Simulation summary

[HSE06] wurtzite GaN (space group P63mc), In on Ga's site next to a vacancy of Ga, charge 0, spin 3/2, about Cs symmetry, nucleus: Ga with 4 N at 1.92 to 1.95 Å, 5.2 Å from the atom with the most spin, mean of 2 alike: ⁶⁹Ga quadrupolar coupling constant CQ = 10.5 MHz, η_EFG = 0.28, spin density integrated over the atom's Voronoi cell = -0.006 electrons, atomic s spin population ρs (PAW sphere) = -0.005 electrons, site-projected net spin of p character (PAW sphere) = -0.010 electrons, d-orbital spin population in the atom's PAW sphere = 0.008 electrons
[BEEF-vdW on rev-vdW-DF2 geometries] bare Ta(110), ordered monolayer of the alkyne C10H18 (R-C≡CH → RCC* + ½ H2, R = octyl), 4.35 molecules per nm², 1 per cell (remark: this kind of calculation missed its lab check; such changes were mostly too negative): work function difference (coated minus uncoated) = -0.91 eV
[LAK on r2SCAN geometries] amorphous phase of In-Ga-Zn-O with 2:3:1 cation stoichiometry, O atom (bonded to 1 In and 2 Ga at 1.84 to 2.08 Å), pristine, quenched model 6 (remark: such values missed their lab check; a learned potential made the glass; the sign means little, as η is near 1): C_Q(¹⁷O) = 3.53 MHz
[r²SCAN] Si atom at a Σ9 [1-10] asymmetric tilt boundary with (111)/(-1-15) boundary planes in fcc Cu, most compressed Cu substitutional site, solute coverage 1/1.00 nm⁻² (remark: this method missed its lab check): solute binding energy relative to a substitutional site in bulk Cu, negative if bound = -0.22 eV
[HSE06] single oxygen vacancy near the interface between (100)-oriented orthorhombic HfO2 and the amorphous SiO2 beneath it, 0.3 Å from interface 2 on the o-HfO2 side, site with 2 Hf and 1 Si neighbours (remark: one site in one model; a metastable level; the defect moves or rebonds away from this site; a nearby site is lower; a lower state of another sort isn't counted; not converged with the cell's size; this method missed its lab check): defect charge transition energy (+2/+1) above the valence band edge of orthorhombic HfO2 = 5.16 eV, ε(+2/+1) below the CBM of orthorhombic HfO2 = 0.88 eV, thermodynamic transition level ε(+2/+1) relative to the valence band maximum of amorphous SiO2 = 5.58 eV, E_CBM(a-SiO2) − ε(+2/+1) = 1.89 eV
[HSE06] ordered Mg0.25Zn0.75Se (space group P-43m), Si_Se, chemically ordered alloy, elemental reservoirs (Δμi = 0 for all species) (remark: not checked against measurements): formation energy for EF in the middle of the band gap = 4.63 eV, energetically most favorable charge state, Fermi level halfway between VBM and CBM = 0.00 e, defect formation energy at the valence band maximum (q = +4) = 1.71 eV, defect formation energy at the valence band maximum (q = +2) = 2.90 eV, defect formation energy at the valence band maximum (q = 0) = 4.63 eV, defect formation energy at the valence band maximum (q = -1) = 6.11 eV
[LAK on r2SCAN geometries] 4H-SiC (P63mc) with Mg on 1.56% of the C sites (7.6×10²⁰ cm⁻³), periodic array of neutral dopants, site beside 4 Si (hexagonal), at the undoped r2SCAN lattice, site symmetry m, no spin-orbit coupling (remark: not checked against measurements; another form is close in energy, and other methods may prefer it): calculated mean energy of the third-lowest minority-spin impurity band in the gap (above the valence band edge) = 2.80 eV, calculated bottom of the third-lowest minority-spin impurity band in the gap (above the valence band edge) = 2.65 eV, calculated top of the third-lowest minority-spin impurity band in the gap (above the valence band edge) = 3.00 eV, filling of the third-lowest minority-spin impurity band in the gap = 0.0 %, share on Mg of the third-lowest minority-spin impurity band in the gap = 9 %, share on Mg's neighbors of the third-lowest minority-spin impurity band in the gap = 44 %
[r²SCAN] a-In2O3, In atom (bonded to 6 O; 2.72 Å from the defect) at interstitial H (charge -1; as a hydroxyl; nearest metals In at 2.5 Å, In at 2.7 Å, In at 2.9 Å, In at 2.9 Å and In at 3.1 Å) (remark: such values missed their lab check, which had only other elements; a learned potential made the glass; the structure isn't a minimum in HSE06; it may ionize in a larger cell; metals trap two of the electrons, and in HSE06 such forms are almost never as stable as charge +1): C_Q(¹¹⁵In) = -209 MHz, quadrupolar asymmetry = 0.61
[r2SCAN+rVV10] monoclinic HfO2(-111) fluorinated to 18.3 F atoms/nm², surface Hf atom (bonded to 3 O and 4 F, and to O of the adsorbate; 2.2 Å below the adsorbate-free surface's top heavy atom) beside intact adsorbed dicobalt hexacarbonyl tert-butylacetylene, surface coverage 0.76 nm⁻² (remark: the surface is metastable, as it has a lower form; a bond of the surface opens): shortest Hf–O bond length = 1.95 Å, longest Hf-O bond distance = 2.26 Å, shortest Hf–F bond length = 2.04 Å, longest Hf-F bond distance = 2.38 Å, length of the Hf-O bond to the adsorbed species = 2.42 Å
[r2SCAN+rVV10] β-Si3N4(0001) with NH2 and NH coverages of 6.0 and 6.0 nm⁻², band of the rock of CH2 bonded to C and Si (mixed with the rock of CH3 bonded to C; one mode per cell) at the reacting site after the step N-H* + Si(nPr)Cl3 → N-Si(nPr)Cl2* + HCl, supercell cross-section 1.5 nm² (remark: the product may have lower forms): relative contribution of the named vibration to the band = 29 %
[r2SCAN on HSE06 geometries] diamond (C), Hg_C, charge -1, spin 1/2, about C3v symmetry, nucleus: Hg with 4 C at 1.92 to 1.96 Å, part of the defect, 1.96 Å from the atom with the most spin: spin density integrated over the atom's Voronoi cell = 0.150 electrons
[r2SCAN molecular dynamics] Sb2Te3, antimony recoil atom, quintuple-layer tetradymite, 6 bonded Te, 140 atoms at 0 K with the r2SCAN+rVV10 lattice, PKA direction roughly 3° from [000-1], 49° from pointing at a bonded neighbour, its line passing 2.3 Å from the Sb atom 4.0 Å ahead, a single 5.76 eV recoil event: time to peak potential energy = 316.6 fs, displacement of the primary knock-on atom from its lattice site at maximum potential energy = 2.67 Å, closest approach between any two antimony atoms in the cell = 3.03 Å, d_min(Sb–Te) reached in the cell = 2.56 Å, closest approach between any two tellurium atoms in the cell = 3.26 Å
[ωB97M-V//r2SCAN+rVV10] CdF2 surface with (111) orientation, ligand transfer F* + SiHCl(CH3)2 → Cl* + SiHF(CH3)2, which hands Cl to a top Cd atom (originally bonded to 7 F), 1.50 nm^2 surface supercell (remark: not checked against measurements): reactant adsorption energy before reaction (negative means binding) = -0.51 eV, ΔEr from isolated reactants to desorbed products = -1.15 eV, reaction energy before product desorption, relative to the separated reactants = -1.59 eV, product desorption energy = 0.44 eV
[HSE06] zinc-blende GaAs (space group F-43m), Si_Ga–v_Ga pair, charge -1, spin 1/2, about C1 symmetry, nucleus: As with 4 Ga at 2.46 to 2.50 Å, 4.08 Å from the atom with the most spin (remark: the isotropic part lacks core polarization; in a test radical the isotropic part was over 25% off the all-electron value): A_iso(⁷⁵As) = 23.5 MHz, axial hyperfine interaction parameter b for ⁷⁵As (where A∥ = a + 2b) = 18.3 MHz
[optB88-vdW//rev-vdW-DF2] the reaction Ti(CH3)2* → Ti(CH2)(CH3)* + H* on Si/Ti-terminated C54-TiSi2(131) (axes a < b < c) (remark: this method puts whole depositions too far uphill): reaction energy E_rxn, non-interacting separate adsorbates = 0.57 eV
[r2SCAN+rVV10] isolated Ru adatom on monolayer WSe2 under 1.5% biaxial tensile strain: d(ad–Se), shortest, most stable site = 2.38 Å, perpendicular height over the clean surface's highest atom, in the most favorable site = 1.20 Å, Bader charge in the most favourable adsorption site = 0.20 e, absolute Hirshfeld spin moment of the adatom at its most stable site = 1.48 μB
[r2SCAN+rVV10 with HSE06 band edges] ordered GeSe0.75S0.25 (space group P-1), Li_Ge, chemically ordered alloy, 2i position bonded to 1 sulfur and 2 selenium atoms at 2.53 Å on average, referenced to the pure elemental phases (remark: not checked against measurements): formation energy for EF in the middle of the band gap = -1.85 eV, energetically most favorable charge state, Fermi level halfway between VBM and CBM = -1 e
[r²SCAN] amorphous In-Zn-O with In:Zn = 2:1, In atom (bonded to 6 O; 3.71 Å from the defect) at an O vacancy holding one H (charge +1; as H on metal; the missing O was bonded to 3 In; nearest metals In at 2.0 Å, In at 2.3 Å, In at 2.4 Å, In at 3.1 Å and In at 3.2 Å) (remark: such values missed their lab check, which had only other elements; a learned potential made the glass; the structure isn't a minimum in HSE06): C_Q(¹¹⁵In) = 169 MHz, quadrupolar asymmetry = 0.20
[BEEF-vdW on rev-vdW-DF2 geometries] theta-TaN(0001) terminated by Ta, ordered monolayer of the carboxylic acid C9H18O2 (R-COOH → RCOO* + ½ H2, R = octyl), Γ = 4.48 molecules nm⁻², 1/cell (remark: not checked against measurements; the uncoated surface has a lower, rebuilt form; a carboxylate has bent over, and binds through its carbon too): SAM formation energy per molecule vs the unfunctionalized surface and gas-phase precursor (negative if exothermic) = -2.96 eV
[LAK on r2SCAN geometries] amorphous In-Ga-Zn oxide (In:Ga:Zn = 1:4:1), O atom (bonded to 3 In at 2.03 to 2.22 Å), defect-free, quenched sample 4 (remark: such values missed their lab check; a learned potential made the glass): C_Q(¹⁷O) = 3.43 MHz
[transition-state theory with Eckart tunneling on PW6B95-D3(BJ)//ωB97X-D3(BJ)] gas-phase ligand exchange W((CH3)3CN)2(N(CH3)2)2 + BH3 → WH((CH3)3CN)2(N(CH3)2) + BH2N(CH3)2 (remark: not checked against measurements; in ωB97M-V at 300 °C it's limited by collisions, so only an upper bound; overstated, as the saddle lies below the reactants): base-10 logarithm of the limiting high-pressure rate constant k∞ in cm³ molecule⁻¹ s⁻¹ at 100 °C = -9.2, base-10 logarithm of the limiting high-pressure rate constant k∞ in cm³ molecule⁻¹ s⁻¹ at 200 °C = -9.2, base-10 logarithm of the limiting high-pressure rate constant k∞ in cm³ molecule⁻¹ s⁻¹ at 300 °C = -9.1, base-10 logarithm of the limiting high-pressure rate constant k∞ in cm³ molecule⁻¹ s⁻¹ at 400 °C = -9.1
[r2SCAN molecular dynamics] GaP (space group F-43m), gallium recoil atom, one 35.7 eV recoil event along [1 1 0.17] in a 144-atom cell at 0 K, 4-fold coordinated by P, launched 28° from the vector to a bonded neighbour, initial line of flight passing 0.5 Å from the Ga atom 3.8 Å ahead: recoil atom displacement after 5.7 fs = 0.56 Å, recoil atom displacement after 8.06 fs = 0.78 Å, recoil atom displacement after 11.87 fs = 1.11 Å, recoil atom displacement after 17.62 fs = 1.55 Å, recoil atom displacement after 26.13 fs = 2.11 Å, recoil atom displacement after 38.09 fs = 2.63 Å
[HSE06 on r2SCAN+rVV10 geometries] monoclinic (P21/c) Hf0.5Zr0.5O2 with Gd on 12.5% of the cation sites and F on 6.25% of the anion sites, stress-free, one quasi-random Hf14Zr14Gd4O60F4 cell (remark: not checked against measurements; 4f levels left out): calculated band gap (counting any defect levels) = 5.55 eV
[r2SCAN+rVV10] slab model of the tetragonal Hf0.5Zr0.5O2 (101) surface (P42/nmc, free-standing, 6 cation layers), indexed on a 3.6 × 3.6 × 5.2 Å cell, Hf and Zr in alternate planes, bare, doped with 1 La for Hf and 1 F for O per 45 Å² cell, dopants in the outermost cation layer (remark: this method missed its lab check; the doped film is only metastable; the doped film is only metastable with the dopants in the middle): La segregation energy with respect to the middle of the slab (negative values favour segregation) = -2.124 eV per La